Computed values

Q: What does rev-vdW-DF2 give for an ordered monolayer of the aminosilane C12H29NSi (O-H* + R-SiMe2(NMe2) → O-SiMe2R* + HNMe2, R = octyl) on Si(111), with one OH on each top Si atom (3.13 molecules per nm², 2 per cell) (remark: not checked against measurements; includes a rearrangement of the surface)?
A: The reaction energy per molecule (from the uncoated surface and the gas, negative if favourable) is -0.90 eV and the reaction energy per area (from the uncoated surface and the gas, negative if favourable) is -2.8 eV/nm².

Task: estimate the optB88-vdW on rev-vdW-DF2 geometries result for an ordered monolayer of the phosphonic acid C11H25O3P (R-PO(OH)2 → RPO3H* + ½ H2, R = undecyl) on adsorbate-free NiAl(110) (3.46 molecules per nm², 2 per cell) (remark: not checked against measurements).
Answer: reaction energy per molecule (from the uncoated surface and the gas, negative if favourable) -3.59 eV

Q: What does rev-vdW-DF2 give for an ordered monolayer of the carboxylic acid C7H6O2 (R-COOH → RCOO* + H*, R = phenyl, H* on a surface anion) on rutile SnO₂, clean (110) surface (2.33 molecules per nm², 1 per cell) (remark: not checked against measurements; sensitive to the slab's thickness)?
A: The reaction energy per molecule (from the uncoated surface and the gas, negative if favourable) is -2.68 eV and the reaction energy per area (from the uncoated surface and the gas, negative if favourable) is -6.2 eV/nm².

Task: estimate the BEEF-vdW on rev-vdW-DF2 geometries result for an ordered monolayer of the thiol C11H24S (R-SH → RS* + ½ H2, R = undecyl) on pristine Rh(111) (4.02 molecules per nm², 1 per cell) (remark: not checked against measurements).
Answer: reaction energy per molecule (from the uncoated surface and the gas, negative if favourable) -2.24 eV and work function of the uncoated surface 5.36 eV